rev-vdW-DF2 gives Ni(PF$_{3}$)$_{4}$ adsorbed on the (100) facet of NiAl with Al as the terminating layer (remark: some starts fell apart, so it may be short-lived) a d(Ni–P) in the adsorbate of 2.10 Å and a d(F–P) in the adsorbate of 1.58 Å.